Calculations on CuNi<sub>2</sub>Ru in P-6m2 with r²SCAN+rVV10 yield a volume per atom of 11.5 A^3/atom.